compound  symmetry  case  theory  remark  result
Fe2CoMn3  P2/m, no. 10  -  PBEsol  not the ground state; doubtful  ΔEf 0.00 eV per atom
NiAgAl3  Cm, no. 8  -  r2SCAN  -  atomic volume 15.1 Å³/atom
ZnAl4P4S  R3m, no. 160  -  HSE06  -  computed minimum direct energy gap 3.174 eV; hole effective mass mh* harmonically averaged over directions 0.446 m_0
ZrTi2MoZn2  Cmmm, no. 65  +3% uniaxial strain parallel to [001]  HSE12s  -  atomic volume 16.8 Å³/atom
Kr  R-3m  at 8 GPa  HSE06+D3  -  atomic volume 29.0 Å³/atom
FeGaO4  I4_1md, no. 109  -  r2SCAN  -  atomic volume 9.5 Å³/atom
Zn6SSeTe4  Cm, no. 8  -  r2SCAN  -  ΔEf -0.53 eV per atom
rock-salt LaN  Fm-3m, no. 225  at a pressure of 3 GPa  HSE06  -  computed minimum direct energy gap 0.643 eV
Sc4TiSe3  Cmmm, no. 65  -  HSE06  not the ground state  computed band gap 0.00 eV
Zn3Pb5Se4Te4  Cm, no. 8  -  AM05  -  ΔEf -0.30 eV per atom
SmSc2O4Cl  P4/mmm, no. 123  -  PBEsol  -  atomic volume 15.0 Å³/atom
Ca3AsClBr2  P4/mmm, no. 123  -  HSE06  -  computed band gap 2.59 eV